DFT results

Compound	Space group	Functional	Result
B5Ba2Fe3	C2	r²SCAN	average volume of barium atoms by Bader partitioning 23.4 Å^3; average volume of iron atoms by Bader partitioning 12.4 Å^3; average volume of boron atoms by Bader partitioning 11.6 Å^3
BaPtSn4	Cmcm	r²SCAN	average volume of barium atoms by Bader partitioning 26.6 Å^3; average volume of platinum atoms by Bader partitioning 25.6 Å^3; average volume of tin atoms by Bader partitioning 27.1 Å^3
Cu3AsS4	I-42m	r²SCAN	average volume of copper atoms by Bader partitioning 13.4 Å^3; average volume of arsenic atoms by Bader partitioning 15.7 Å^3; average volume of sulfur atoms by Bader partitioning 22.3 Å^3
BiSn3Ti12	Pmmm	r²SCAN	average volume of titanium atoms by Bader partitioning 14.8 Å^3; average volume of tin atoms by Bader partitioning 29.0 Å^3; average volume of bismuth atoms by Bader partitioning 30.2 Å^3
Fe2O6Ra3	I4/mmm	r2SCAN+U	average volume of radium atoms by Bader partitioning 26.3 Å^3; average volume of iron atoms by Bader partitioning 9.6 Å^3; average volume of oxygen atoms by Bader partitioning 14.2 Å^3
NiIrCuGa	F-43m	r²SCAN	average volume of nickel atoms by Bader partitioning 11.2 Å^3; average volume of iridium atoms by Bader partitioning 18.1 Å^3; average volume of copper atoms by Bader partitioning 10.2 Å^3; average volume of gallium atoms by Bader partitioning 10.5 Å^3
Sr3Mg4	I4/mmm	r²SCAN	average volume of strontium atoms by Bader partitioning 29.7 Å^3; average volume of magnesium atoms by Bader partitioning 39.3 Å^3
CeNa2O4Sr	P2/m	r²SCAN	average volume of sodium atoms by Bader partitioning 9.0 Å^3; average volume of strontium atoms by Bader partitioning 16.5 Å^3; average volume of cerium atoms by Bader partitioning 16.2 Å^3; average volume of oxygen atoms by Bader partitioning 17.6 Å^3
CoSi2Y	Cmcm	r²SCAN	average volume of yttrium atoms by Bader partitioning 14.6 Å^3; average volume of cobalt atoms by Bader partitioning 15.0 Å^3; average volume of silicon atoms by Bader partitioning 17.4 Å^3
Sc3CoIr2	P-3m1	r²SCAN	average volume of scandium atoms by Bader partitioning 9.9 Å^3; average volume of cobalt atoms by Bader partitioning 17.3 Å^3; average volume of iridium atoms by Bader partitioning 25.5 Å^3
Ni4Pt5Zn	P4/mmm	r²SCAN	average volume of nickel atoms by Bader partitioning 9.9 Å^3; average volume of platinum atoms by Bader partitioning 16.8 Å^3; average volume of zinc atoms by Bader partitioning 10.1 Å^3
Tl2ScP2S7	C2	r2SCAN+rVV10	average volume of thallium atoms by Bader partitioning 31.9 Å^3; average volume of scandium atoms by Bader partitioning 10.7 Å^3; average volume of phosphorus atoms by Bader partitioning 10.0 Å^3; average volume of sulfur atoms by Bader partitioning 27.7 Å^3
Au6Mg2Pd	C2/m	r²SCAN	average volume of magnesium atoms by Bader partitioning 5.5 Å^3; average volume of palladium atoms by Bader partitioning 18.3 Å^3; average volume of gold atoms by Bader partitioning 20.6 Å^3
CuKPaSe4	P2_1/m	r2SCAN+rVV10	average volume of potassium atoms by Bader partitioning 20.9 Å^3; average volume of copper atoms by Bader partitioning 13.5 Å^3; average volume of protactinium atoms by Bader partitioning 19.6 Å^3; average volume of selenium atoms by Bader partitioning 30.0 Å^3
Ac2Na3NpTe6	C2/m	r2SCAN+rVV10	average volume of sodium atoms by Bader partitioning 10.5 Å^3; average volume of actinium atoms by Bader partitioning 27.1 Å^3; average volume of neptunium atoms by Bader partitioning 24.4 Å^3; average volume of tellurium atoms by Bader partitioning 52.0 Å^3
C12H40As2Mn3N8S8	P-1	r2SCAN+rVV10	average volume of nitrogen atoms by Bader partitioning 13.3 Å^3; average volume of hydrogen atoms by Bader partitioning 5.9 Å^3; average volume of manganese atoms by Bader partitioning 11.6 Å^3; average volume of carbon atoms by Bader partitioning 8.2 Å^3; average volume of arsenic atoms by Bader partitioning 13.8 Å^3; average volume of sulfur atoms by Bader partitioning 30.7 Å^3
Ga9Pt2Yb3	Immm	r²SCAN	average volume of ytterbium atoms by Bader partitioning 15.8 Å^3; average volume of platinum atoms by Bader partitioning 22.9 Å^3; average volume of gallium atoms by Bader partitioning 17.5 Å^3
Co3O24P6W	P1	r2SCAN+U	average volume of cobalt atoms by Bader partitioning 7.2 Å^3; average volume of tungsten atoms by Bader partitioning 8.4 Å^3; average volume of phosphorus atoms by Bader partitioning 2.8 Å^3; average volume of oxygen atoms by Bader partitioning 15.9 Å^3
CoRu	Pmma	r²SCAN	average volume of cobalt atoms by Bader partitioning 10.2 Å^3; average volume of ruthenium atoms by Bader partitioning 14.1 Å^3
CrMg2N3	Cmc2_1	r²SCAN	average volume of magnesium atoms by Bader partitioning 5.2 Å^3; average volume of chromium atoms by Bader partitioning 7.9 Å^3; average volume of nitrogen atoms by Bader partitioning 17.3 Å^3
Ba4SrGa5Sn	P-6m2	r²SCAN	average volume of barium atoms by Bader partitioning 29.6 Å^3; average volume of strontium atoms by Bader partitioning 23.6 Å^3; average volume of gallium atoms by Bader partitioning 26.1 Å^3; average volume of tin atoms by Bader partitioning 61.5 Å^3
Cl9CrCu2K3	C2/m	r2SCAN+U	average volume of potassium atoms by Bader partitioning 21.8 Å^3; average volume of copper atoms by Bader partitioning 12.2 Å^3; average volume of chromium atoms by Bader partitioning 9.2 Å^3; average volume of chlorine atoms by Bader partitioning 28.9 Å^3
SrAgAuIn	R3m	r²SCAN	average volume of strontium atoms by Bader partitioning 20.6 Å^3; average volume of silver atoms by Bader partitioning 26.5 Å^3; average volume of gold atoms by Bader partitioning 30.6 Å^3; average volume of indium atoms by Bader partitioning 25.5 Å^3
CrPd12Pt3	P4/mmm	r²SCAN	average volume of chromium atoms by Bader partitioning 10.5 Å^3; average volume of palladium atoms by Bader partitioning 14.8 Å^3; average volume of platinum atoms by Bader partitioning 16.9 Å^3